formula & space group & functional & result \\
\hline
GaSb & #119 & PBEsol & DOS within ~0.2 eV of E$_{F}$ 0.377 states/eV per atom; Fermi-surface average of v$_{F}$ 12.36 10⁵ m/s \\
CuCo & #221 & MEAM (force field) & bulk modulus K 156 GPa \\